Simulation summary

* Fr₄OCl₂ (100) (space group I4/mmm), 5.8 Å film: N12 (remark: doubtful: it includes the strain energy of another functional's geometry) surface energy 0.0 J/m2
* Ti₅WCo₄ intermetallic (space group P4/mmm), (110) surface plane, 6.4 Å film: EAM (force field) surface energy 1.8 J/m2
* ZrRh₃Zn₂ intermetallic (space group P3̄m1), neutral Zn-on-Zr antisite, 36-atom cell, from the pure elements: r²SCAN E_f 1.5 eV
* Ta2VO6 (space group Cm): r²SCAN density 8.113 g/cm³, average nearest-neighbor distance 1.952 Å, a 9.080 Å, lattice parameter b 6.740 Å, lattice constant c 7.421 Å, lattice parameter β (conventional cell) 113.5 degrees
* chromium aluminum telluride (Cr₄AlTe₈) (space group F4̄3m): HSE06 maximum site-projected spin moment 3.401 μB
* Pt4Cd3Al (space group Fmmm): LDA electronic DOS in a window of about ±0.4 eV centered on the Fermi energy 0.261 states/eV per atom
* Ca₂B₂SiO₇ (space group P4̄2₁m): GW (G₀W₀@r²SCAN) computed band gap 8.5 eV
* Ni3Ti-type TiPd₃, Hf substituting for Ti (site 1 of 2), 1 in 12: r²SCAN electronic DOS in a window of about ±0.4 eV centered on the Fermi energy 0.446 states/eV per atom
* Ti₄GaSiC₂ (space group P6̄m2), neutral Si-on-C antisite, 32-atom cell: LDA electronic DOS in a window of about ±0.4 eV centered on the Fermi energy 0.407 states/eV per atom
* indium gallium aluminum arsenide (In₃GaAl₄As₈) (space group Pm): DD-r²SCANH computed widest DOS gap near the Fermi level EF 1.710 eV, computed occupied-unoccupied gap 1.710 eV
* HfZrGa₆ intermetallic (space group P4/mmm), neutral Ga vacancy defect (next to 8 Ga, 2 Hf and 2 Zr), 32-atom cell, from the pure elements: PET-OMAD-S (machine-learned potential) E_f 0.4 eV
* SrMg₂Zn₂In₂ intermetallic (space group R3̄m), (112̄0) surface plane, 11.5 Å film: PET-MAD-S 1.6 (machine-learned potential) surface energy 0.7 J/m2
* CdZn₃Se₃Te (112̄0) (space group P3m1), 8.2 Å film: r²SCAN ionization potential 5.7 eV
* CsHS2O7 (space group P-1), (010) surface, 7.6 Å film: PBEsol surface energy 0.1 J/m2
* zirconium chromium selenide (Zr₃CrSe₆) (space group R3̄), Hf substituting for Zr (site 2 of 2), 1 in 9: r²SCAN+rVV10 electronic DOS in a window of about ±0.4 eV centered on the Fermi energy 0.430 states/eV per atom, spin polarisation in the vicinity of the Fermi level 7.37 %, net spin magnetic moment per cell 12.61 μB, maximum site-projected spin moment 3.758 μB
* TiIrRhIn (space group I-4m2), Sn substituting for In, 1 in 8: HSE06 substitution energy E_sub -0.3 eV
* CaPb₃ intermetallic (space group Pm3̄m): PBEsol (remark: doubtful) electronic DOS in a window of about ±0.4 eV centered on the Fermi energy 0.475 states/eV per atom
* Pb₄S₃Se (space group Fmm2), neutral Pb self-interstitial, 32-atom cell, from the pure elements: N12 (remark: doubtful: it includes the strain energy of another functional's geometry) E_f 2.8 eV
* Pd8Au (space group I4/mmm), (100) surface, 12.4 Å film: PBEsol (remark: doubtful) electronic DOS in a window of about ±0.2 eV centered on the Fermi energy 2.115 states/eV per atom
* nickel zinc oxide (Ni₄ZnO₅) (space group C2/m), neutral Zn-on-Ni antisite (site 1 of 2), 30-atom cell, from the pure elements: PBEsol (remark: not the ground state) E_f -1.7 eV
* magnesium vanadium oxide (MgVO₃) (space group Cmcm), (110) surface plane, 9.3 Å film: N12-SX CBM depth below vacuum 2.2 eV
* Ru₂Pt₂NiAl₅ intermetallic (space group P4/mmm), neutral Ru vacancy defect, 40-atom cell: r²SCAN-L electronic DOS in a window of about ±0.4 eV centered on the Fermi energy 0.355 states/eV per atom
* GeS₂ (space group Fdd2), Co substituting for Ge (site 1 of 2), 1 in 12: PBEsol net spin magnetic moment per cell 1 μB, maximum site-projected spin moment 0.637 μB
* Pb2STe (space group Pmc21), Bi substituting for Pb (6-fold site), 1 in 16: LDA computed occupied-unoccupied gap 0.000 eV
* Ge₅Si (001) (space group P2₁/m), 9.7 Å film, hydrogen-capped: optB88-vdW CBM depth below vacuum 3.6 eV
* Ag₂ZnIn intermetallic (space group I4/mmm), (100) surface plane, 6.2 Å film: GAM (remark: doubtful) electronic DOS in a window of about ±0.2 eV centered on the Fermi energy 0.477 states/eV per atom
* rhombohedral LaAlO₃, Pd substituting for Al, 1 in 8: r²SCAN a 5.428 Å, lattice constant c 13.18 Å, mean dopant–neighbour distance over the 6 closest atoms 2.052 Å, volumetric strain based on volume per atom 2.785 %
* G-phase Ti₆Co₇Al₁₆, neutral Co-on-Ti antisite, 29-atom cell, from the pure elements: N12 E_f 0.4 eV
* B2 LaAg (110), 15.9 Å film: HSE06 computed band gap 0.0 eV [lab value: bulk LaAg (Pm-3m): band gap 0 eV (a metal, no gap)]
* CsK2CoO2 (space group I4/mmm), Rb substituting for Cs, 1 in 5: HSE06 computed widest DOS gap near the Fermi level EF 2.528 eV, computed occupied-unoccupied gap 2.528 eV, net spin magnetic moment per cell 10 μB, maximum site-projected spin moment 1.922 μB
* Ge₃Si₅ (space group P4̄m2), neutral Si-on-Ge antisite (site 1 of 2), 32-atom cell: PBEsol computed widest DOS gap near the Fermi level EF 0.393 eV, computed occupied-unoccupied gap 0.393 eV
* MgHfZn₁₁ intermetallic (space group P1̄), Ga substituting for Zn (next to 10 Zn), 1 in 22: optB88-vdW (remark: doubtful: it includes the strain energy of another functional's geometry) substitution energy E_sub 0.3 eV